r2SCAN predicts that rhombohedral Ag2 Cl6 Ga1 Na1 (R3, no. 146) (remark: without LO-TO splitting) has a highest Γ-point phonon frequency of 286 cm-1. PBEsol gives Li4SrAs2 (R-3m) an E_form of -0.87 eV/atom. r2SCAN gives orthorhombic Pd1 Pt1 Ta2 (Cmmm, no. 65) ((001) in-plane biaxial strain of +1%) a lattice parameter along the a axis of 5.670 Å, a cell length b of 8.277 Å, a c-axis lattice parameter of 2.781 Å, a density of 16.88 g cm⁻³, a nearest-neighbor distance averaged over all atoms of 2.781 Å and a shortest Pt–neighbor distance in the first coordination shell of 2.781 Å. r2SCAN predicts that tetragonal Au1 Y3 Zn2 (P4/mmm, no. 123) has a density of states within about 0.2 eV of the Fermi energy of 0.686 states/eV per atom, a direction-averaged ωp of 3.798 eV, an in-plane Drude plasma frequency of 4.014 eV, an intraband plasma frequency ωp (E ∥ c) of 3.325 eV, an orientation-averaged ρλ product of 15.44 10⁻¹⁶ Ω m² and an in-plane ρλ product of 14.12 10⁻¹⁶ Ω m².